compound  space group  case  method  result
In0.5Gd1.5O3  Ia-3  random alloy  r2SCAN  mean nearest-neighbour In–O distance 2.23 Å; mean nearest-neighbour Gd–O distance 2.32 Å
Gd₀.₈₇₅Y₀.₁₂₅NbO₄  C2/c, No. 15  randomly substituted solid solution  r2SCAN  mean nearest-neighbour Gd–O distance 2.39 Å; mean nearest-neighbour Y–O distance 2.37 Å